Simulation summary

crystal  space group  system  method  remark  result
reaction Hf(cyclo[CCHCHCHCH])(NH)Cl* → Hf(cyclo[CCHCHCHCH])Cl* + NH* on Hf/N-terminated HfN(100)  -  -  optB88-vdW//rev-vdW-DF2  the same calculation in rev-vdW-DF2 missed its lab check  activation energy (Ea) relative to the adsorbed reactant state 2.09 eV
amorphous In-Ga-Zn oxide (In:Ga:Zn = 3:1:1)  -  Zn atom (bonded to 4 O; 3.86 Å from the defect) at an O vacancy holding one H (charge +1; as H on metal; the missing O was bonded to 2 In and 2 Zn; nearest metals Zn at 1.9 Å, Zn at 1.9 Å, In at 2.1 Å, In at 2.5 Å and Zn at 3.7 Å)  r2SCAN  not checked against measurements; a learned potential made the glass; without the cell's charged background, about 0.2 eV higher per unit of positive charge; with the core hole its sign may differ  Zn 1s binding energy shift in the initial-state approximation, relative to the Zn mean in the pristine film -0.33 eV; initial-state Zn 1s core-level shift (CLS) from the same atom's binding energy in the pristine structure 0.00 eV
a-Ga-Zn-O (cation ratio Ga:Zn = 1:2)  -  metal atom (of those within 4 Å) whose 1s level changes most at an O vacancy (charge +2)  r2SCAN ΔSCF  not checked against measurements; a learned potential made the glass; without the cell's charged background, about 0.2 eV higher per unit of positive charge; most sites include a lasting rearrangement of the glass  mean Zn 2p core-level binding-energy shift over 25 Zn sites (relative to the Zn mean in the defect-free film) 0.51 eV; lowest Zn 2p binding energy shift among 25 Zn sites with respect to the Zn average in the defect-free film -1.01 eV; Zn 2p core-level binding energy shift relative to the Zn average in the defect-free film (maximum over 25 sites where the atom is Zn) 1.09 eV; avg. ΔBE(Zn 2p) (14 sites bonded to 3 O, vs. mean Zn BE of the defect-free film) 0.73 eV; avg. ΔBE(Zn 2p) (11 sites bonded to 4 O, vs. mean Zn BE of the defect-free film) 0.23 eV
H-terminated Ge(001)-(2×1)  -  reaction GeCl2(g) + H* → GeHCl2* (insertion in a surface bond) at a surface Sn atom next to Ge, surface supercell of 2.56 nm²  transition-state theory on ωB97M-V//r2SCAN+rVV10  not checked against measurements  log10 r (r in s⁻¹ per free site), from the gas phase at 1 Torr and 300 °C -3.4; log10 r (r in s⁻¹ per free site), from the gas phase at 1 Torr and 400 °C -2.7; log10 r (r in s⁻¹ per free site), from the gas phase at 1 Torr and 500 °C -2.2; log10 of the rate coefficient in s⁻¹ for crossing the barrier out of the adsorbed state at 300 °C 2.4; log10 of the rate coefficient in s⁻¹ for crossing the barrier out of the adsorbed state at 400 °C 3.9; log10 of the rate coefficient in s⁻¹ for crossing the barrier out of the adsorbed state at 500 °C 5.1
wurtzite-phase CdS (P6_3mc) with an Cl concentration of 2.8×10²⁰ cm⁻³ (1.39% of the S sites)  -  ordered neutral dopants, r2SCAN+rVV10 lattice parameters of the pristine host, spin-orbit coupling neglected  TASK on r2SCAN geometries  not checked against measurements  scattering potential of the dopant for conduction electrons (product of cell volume and r.m.s. matrix element, wave vector change 0.31 Å⁻¹, 0.46 eV from the band edge) 180 eV Å³
missing O atom with added N near the SiO2/Si(001) interface (model 2)  -  at a depth of 0.8 Å in the Si from interface 1  HSE06  one site in one model; its depth differs with its charge  spin-only total magnetic moment of the supercell, charge state 0 1 μ_B; minimum bond length at the N atom (N–Si bond), charge state 0 1.727 Å; partial charge of the nitrogen atom from intrinsic atomic orbitals, charge state 0 -1.06 e; largest Hirshfeld-projected spin on any one atom, an Si atom, charge state 0 0.49 μ_B
gaseous BH(NH3)  -  name: amminehydridoboron  binary-encounter-Bethe (BEB) theory on G0W0 levels//ωB97X-D3(BJ)  not checked against measurements; a ground state's spin is unsure  electron energy at the ionization cross section maximum 58 eV
the reaction SiBr* + H* → HBr* + Si* on Si-terminated HfSi(210) (axes b < c < a)  -  -  RPBE//rev-vdW-DF2  not checked against measurements  energy change of the surface reaction, each species adsorbed on its own 0.89 eV
diffusion of the pair of substitutional S and a vacancy on Sc sites along the Σ5 (210)[001] symmetric tilt grain boundary in L12 Al3Sc  -  -  RPBE  not checked against measurements; a path might leave an antisite behind; may depend on the cell's width; a lower path may exist  energy barrier to migration along [001] 1.54 eV; lowest-direction migration energy relative to bulk -1.16 eV; migration barrier in the easiest direction minus the bulk's, plus the segregation energy -2.31 eV
wurtzite AlN  P63mc  Ge on Al's site next to Y on Al's site, charge 0, spin 1/2, about C1 symmetry, nucleus: N with 2 Al at 1.83 to 1.84 Å, 1 Ge at 1.91 Å and 1 Y at 2.19 Å, 1.91 Å from the atom with the most spin  r2SCAN on HSE06 geometries  this charge is never the stable one; the sign means little, as η is near 1  CQ(¹⁴N) -2.05 MHz
a-HfAl2O5  -  reaction Hf-O + HBr → Hf-Br + H-O of one molecule with one Hf-O bond, at one 2.96 Å bond picked as typical, with the attacked Hf bonded to 6 O, and the leaving O to 3 Al at angles of 74°, 77° and 136° to the bond, before the molecule comes  r2SCAN+rVV10  a learned potential made the glass  atoms-in-molecules (AIM) charge on the Hf undergoing attack 2.56 e; net atomic charge of the leaving O from Bader analysis -1.66 e
the aqueous cleavage of the Si-Si bond of Si(OH)-Si at a corner of a ten-atom cage cut from silicon and capped with H, as on a (111) face (a cluster model of silicon) by F⁻ with NH4⁺  -  3 further explicit waters, etchant at 1 mol/L, its parts already together, associative path  PBE0-D3(BJ)/SMD//B3LYP-D4  this method missed its lab check; the change with temperature is unreliable  log10(k_Eyring/s⁻¹) per bond at 80 °C with 1 mol/L pre-associated etchant 1.0
dissociation of adsorbed HCHO into adsorbed HCO and H on Ru(0001) with 1.3 preadsorbed ethylbenzene molecules per nm²  -  1.59 nm² cell, PhEt: ethylbenzene  optB88-vdW//rev-vdW-DF2  the same calculation in rev-vdW-DF2 missed its lab check on clean surfaces' barriers  activation energy (Ea) relative to the adsorbed reactant state 0.11 eV
tetragonal niobium phosphide  I41md, no. 109  free-standing 0.66 nm thick (112) film, 6-atomic-layer slab with inequivalent surfaces, ordered H overlayer adsorbed on the Nb-terminated top at a coverage of 3.4 atoms nm⁻², current in the [1-10] direction at 300 K  r2SCAN  not checked against measurements; very sensitive to the Fermi level; for the clean film: magnetic here, unlike the bulk, perhaps spuriously; for the clean film: functionals differ widely on its moments  G_bal/G_bal,clean along the same crystal direction 1.91
Sc-doped orthorhombic Pbcn HfO2 with 6.25% of cation sites doped and charge-compensating O vacancies on 1.56% of O sites  -  epitaxially strained to the (001) plane of the polar phase at -2% biaxial strain, in its own lowest-energy orientation, single Hf30Sc2O63 SQS  r2SCAN  not checked against measurements  theoretical electronic band gap (counting any defect levels) 4.22 eV
OH-terminated α-cristobalite SiO2(101) with 4.9 single Si-OH groups per nm²  -  gain peak (mostly the C-C stretch of CH3 bonded to C; the lower in wavenumber of 2 such) in the infrared difference spectrum (after less before, reacting groups only, field normal to the surface, 20 cm-1 line width) of the step O-H* + Hf(NEt2)4 → O-Hf(NEt2)3* + HNEt2, simulation cell of 1.6 nm²  r2SCAN+rVV10  not checked against measurements; the product may have lower forms  infrared intensity per cell of a single line as high as the gain peak 50 km/mol
zinc-blende Si0.5Ge0.5  F-43m, no. 216  interstitial fluorine paired with a boron atom occupying a silicon lattice site, an ordered alloy, charge -1, spin 1/2, about C3v symmetry, nucleus: F with 1 B at 1.43 Å, part of the defect, 2.2 Å from the atom with the most spin  DD-PBE0 on HSE06 geometries  this charge is never the stable one; probably depends on the cell's size  isotropic ¹⁹F hyperfine coupling constant 350 MHz; ¹⁹F dipolar hyperfine coupling T (A∥ = A_iso + 2T) 16.5 MHz; Voronoi spin population of the atom 0.031 electrons
additional Ir atom in carbon-doped oxide (SiCOH) with one methyl per Si atom  -  q = 0, average of the lowest-energy sites of the cells  r2SCAN  this method missed its lab check; the glass is a bond-switching model  nearest-neighbor distance of Ir 1.68 Å
amorphous phase of In-Ga-Zn-O with 1:3:6 cation stoichiometry  -  O atom (neighbours Ga at 1.81 Å (which has 4 O), Zn at 1.96 Å (5 O), In at 2.11 Å (6 O)), defect-free, melt-quenched sample 6  r2SCAN  not checked against measurements; a learned potential made the glass  O 1s binding energy shift in the initial-state approximation, relative to the O mean in the pristine film -0.38 eV
reactant complex of the gas-phase protolysis Sc(Me-amd)Cp2 + CH3OH → Sc(CH3O)Cp2 + HMe-amd  -  singlet; HMe-amd: N,N'-dimethylacetamidine, Me-amd: N,N'-dimethylacetamidinate  r2SCAN-D4//ωB97X-D3(BJ)  not checked against measurements  relative enthalpy at 298 K (vs. separated reactants) -26.8 kJ mol⁻¹
amorphous Ga2O3  -  O atom (bonded to 3 Ga at 1.89 to 1.94 Å), defect-free, melt-quenched sample 6  r2SCAN with semicore states  such values missed their lab check; a learned potential made the glass  C_Q(¹⁷O) 5.86 MHz
amorphous In-Ga oxide (In:Ga = 1:5)  -  O atom (neighbours Ga at 1.95 Å (which has 4 O), Ga at 1.98 Å (5 O), Ga at 2.01 Å (5 O), Ga at 2.27 Å (5 O); 3.87 Å from the defect) at an O vacancy (charge +2; the missing O was bonded to 1 In and 2 Ga; nearest metals Ga at 2.4 Å, Ga at 2.6 Å, In at 2.6 Å, In at 3.0 Å and Ga at 3.1 Å)  HSE06 ΔSCF on r2SCAN geometries  not checked against measurements; a learned potential made the glass; includes a lasting rearrangement of the glass; without the cell's charged background, about 0.2 eV higher per unit of positive charge  O 1s core-level binding energy shift relative to the O average in the defect-free film -0.04 eV
β-Si3N4(0001) covered with NH2 (6.0 nm⁻²) and NH (6.0 nm⁻²)  -  band of the rock of NH2 bonded to Si (mixed with the bend of CH bonded to two C and Ru; 2 modes per cell) at the reacting site after the step N-H* + Ru(EtCp)(dmpd) → N-Ru(EtCp)* + Hdmpd (dmpd = 2,4-dimethylpentadienyl), simulation cell of 1.5 nm²  PBEsol  not checked against measurements; the product may have lower forms; rough, from few k-points  IR band intensity per simulation cell (sum over both field directions parallel to the surface) 290 km/mol
hexagonal molybdenum phosphide  P-6m2, no. 187  dissolved Rh, chemical-potential range limited by precipitation of the pure elements or by vacancies forming spontaneously, without other compounds as competing phases  optB86b-vdW on r2SCAN geometries  the same calculation in r2SCAN missed its lab check; this route is in doubt  activation energy for P-vacancy-mediated diffusion at equilibrium under Mo-rich conditions, referenced to the most stable site 4.25 eV; equilibrium activation energy Q for diffusion via P vacancies in the P-rich limit, measured from its lowest-energy site 8.36 eV
amorphous In-Zn oxide (In:Zn = 5:1)  -  In atom (with a share of the trapped electrons; neighbours O at 2.10, 2.15, 2.19, 2.33 and 2.60 Å; nearest metal In at 3.10 Å; 1.85 Å from the defect) at an O vacancy (charge 0; the missing O was bonded to 3 In; nearest metals In at 1.7 Å, In at 1.8 Å, In at 2.1 Å, In at 3.5 Å and In at 3.8 Å)  HSE06 ΔSCF on r2SCAN geometries  not checked against measurements; a learned potential made the glass; it may ionize in a larger cell  In 3d core-level binding energy shift relative to the In average in the defect-free film -0.30 eV
α-AlF3(01-12) with one added AlF3 unit  -  reaction Al(NH2)2* + F* → AlF(NH2)2(g) at the added Al atom (originally bonded to 5 F), 1.92 nm² cell  rev-vdW-DF2//r2SCAN+rVV10  not checked against measurements  energy to desorb the etch product 4.01 eV
clean GaN(10-10)  -  reaction NH3(g) → NH2* + H* (dissociative adsorption; NH2 goes to the B atom and H to the N atom) at two bonded surface atoms (bare B and bare N), 1.32 nm² cell  RPBE//r2SCAN+rVV10  not checked against measurements; the adsorbed state is at another site  adsorption energy before reaction, E(adsorbed) − E(separated) -1.12 eV
HfO2  Pca21  F on O's site next to F on O's site, charge +1, spin 1/2, on the O site with 3 Hf at a mean 2.10 Å and the O site with 3 Hf at a mean 2.10 Å, about C1 symmetry, nucleus: Hf with 7 O at 2.06 to 2.23 Å, 3.33 Å from the atom with the most spin  HSE06  hardly checked against measurements for such a metal; this charge is never the stable one; the electron may be partly the host's own; the orbital term is left out, and may be large; the isotropic part lacks core polarization  ¹⁷⁷Hf isotropic hyperfine parameter a_iso -9.83 MHz; ¹⁷⁷Hf dipolar HFC A_dip (A∥ = A_iso + 2A_dip) 1.96 MHz
clean (2 × 1) Si(001) surface  -  gain peak (mostly the antisymmetric C-H stretch of CH3 bonded to Si) in the infrared difference spectrum (after less before, reacting groups only, field normal to the surface, 20 cm-1 line width) of the step SiH3CH3(g) → SiH2CH3* + H* (at the two atoms of one dimer (bare Si and bare Ge)), simulation cell of 2.4 nm²  r2SCAN+rVV10  not checked against measurements; the product may have lower forms  infrared intensity per cell of a single line as high as the gain peak 2.6 km/mol
substitutional Re on the Ta site in amorphous Ta39Al14N47  -  avg. over sites  RPBE on r2SCAN geometries  not checked against measurements; a learned potential made the glass; some hops don't start from their lowest state; sites were chosen for an easy hop of the host's atom  attractive interaction energy with a neighbouring Ta vacancy (negative if repulsive) -0.28 eV; migration barrier into a neighboring Ta vacancy 1.15 eV; difference in vacancy-mediated diffusion activation energy from Ta self-diffusion, taken as barrier difference less vacancy binding energy 0.00 eV
a-GeO2  -  one H2 molecule, at one cell's bottleneck, in a ring of 9 Ge and 9 O atoms, centred 2.29 Å from the nearest atom of the undisturbed glass, closest contact H to O 2.42 Å, at the transition state  r2SCAN+rVV10  a learned potential made the glass; the top is approximate, as no saddle converged  Bader charge q_mol of the molecule 0.00 e; separation of the bonded atoms in the molecule 0.741 Å; maximum atomic displacement of the glass 0.28 Å; energy cost of deforming the glass 0.09 eV
reaction CH3OH* → CH3* + OH* on Ir(111) precovered with 1.9 hfac per nm²  -  1.61 nm² cell, hfac: hexafluoroacetylacetonate  rev-vdW-DF2  this method missed its lab check on clean surfaces' barriers; the clean surface's cell may differ in width  transition-state energy relative to that on the clean surface, both referenced to the gas phase -0.22 eV